Within r2SCAN+rVV10, a Pca2_1 HfO2 (100) slab in vacuum (6 cation layers) (Ba-doped in the second cation plane, 1 Hf replaced and 1 O removed per 1×2 cell of 51 Å², no adsorbates, polar axis c) (remark: not checked against measurements; includes a lasting rearrangement of the host) is found to have a mean Ba ECoN of 7.2, an average Ba bond length of 2.618 angstrom, a mean Bader charge q_B of barium of 1.55 e, a minimum distance between Ba and the oxygen vacancy of 1.46 angstrom and a mean bond-vector change far from the dopant atoms of 0.03 angstrom.